cubic SrSnO3 in Pm-3m (+1.5% biaxial strain in the (111) plane) was studied in SG4, where its hole conductivity effective mass (directional harmonic mean) equals 0.998 m₀, its E(ε) − E(0) equals 5.068 meV per atom and its ⟨σ_∥⟩ (tension positive) equals 4.202 GPa.